Simulation summary

compound & symmetry & case & functional & remark & result \\
\hline
intermetallic La$_{4}$GaSn$_{3}$ & Pmm2, no. 25 & gallium-site silicon (SiGa), 1 in 4 & HSE & - & D(E) averaged from about 0.4 eV below to about 0.4 eV above E$_{F}$ 0.637 states/eV per atom \\
Ni4AgPdSn8 & C2/m & - & r²SCAN & doubtful: the k-mesh, or the interpolation on it, may be too coarse & cell parameter along the b axis 4.183 Å; c-axis length 7.296 Å \\
selenium dioxide (SeO$_{2}$) & Pmc2$_{1}$, no. 26 & - & HSE06+D3 & - & theoretical E$_{gap}$ 5.18 eV \\
Nb$_{6}$CP$_{2}$ & C2/m, no. 12 & (110) facet, 9.5 Å film & r²SCAN & - & surface energy per unit area 2.73 J/m2 \\
NiAl12 & Im-3 & - & MACE-MPA-0 (machine-learned potential) & - & longitudinal wave speed c$_{L}$ in a polycrystal 6.223 km s⁻¹; polycrystalline transverse sound velocity 3.078 km s⁻¹; θ$_{D}$ from the mean sound velocity 407.0 K \\
MnP-type nickel monosilicide & - & (001) facet, 13.8 Å film & HSEsol & doubtful: it includes the strain energy of another functional's geometry & surface energy per unit area 2.22 J/m2 \\
intermetallic MgZrPdZn & F-43m, no. 216 & (110) facet, 13.7 Å film & WC & doubtful: it includes the strain energy of another functional's geometry & surface energy per unit area 1.77 J/m2 \\
barium silver antimonide BaAg$_{3}$Sb$_{2}$ & C2/m, no. 12 & (100) facet, 7.9 Å film & r²SCAN & - & D(E) averaged from about 0.2 eV below to about 0.2 eV above E$_{F}$ 0.197 states/eV per atom \\
GaAl2B2P4N & Imm2 & - & TM & doubtful: it includes the strain energy of another functional's geometry & energy of mixing ΔE$_{mix}$ (reference states: GaAl$_{2}$B$_{2}$N$_{5}$ and GaAl$_{2}$B$_{2}$P$_{5}$, both in space group Imm2) 129.1 meV/atom \\
alpha-mercury sulfide & - & mercury-site tungsten (WHg), 1 in 12 & HSE & doubtful: it includes the strain energy of another functional's geometry & substitution energy E$_{sub}$ 2.18 eV \\
SrGa$_{2}$B$_{2}$O$_{7}$ & Cmcm, no. 63 & neutral oxygen vacancy (VO) (site 1 of 4), 48-atom cell, from the pure elements & MS1 & doubtful: it includes the strain energy of another functional's geometry & energy of formation 5.19 eV \\
zirconium manganese phosphide ZrMn$_{2}$P$_{2}$ & I4/mmm, no. 139 & (100) facet, 3.8 Å film & PBEsol+SOC & - & D(E) averaged from about 0.2 eV below to about 0.2 eV above E$_{F}$ 0.856 states/eV per atom; maximum local spin moment 0.657 μ_B; largest absolute orbital contribution to an atom's magnetic moment 0.001 μ_B \\